Computed values

We ran HSE06+D3(BJ) on BaAl2SnO6 [P-3m1] and found that its theoretical bandgap energy is 2.7 eV.